* α-cristobalite SiO2(101) at a hydroxyl coverage of 4.9 nm⁻² (one OH per silanol Si), reaction O-WF5* + HCOOH → O-WF4(O2CH)* + HF (co-reactant's ligand exchange; following O-H* + WF6 → O-WF5* + HF; the grafted W is bonded to one O of the surface), 1.63 nm² supercell: RPBE//r²SCAN+rVV10 (remark: r2SCAN+rVV10 missed its lab check on barriers; a higher saddle may lie on the way) activation barrier (from the adsorbed state) 1.35 eV, transition-state energy (relative to the separated reactants) 1.02 eV, reverse barrier (from the adsorbed products) 0.71 eV, overall barrier (largest rise from any state to a later one, desorption included) 1.35 eV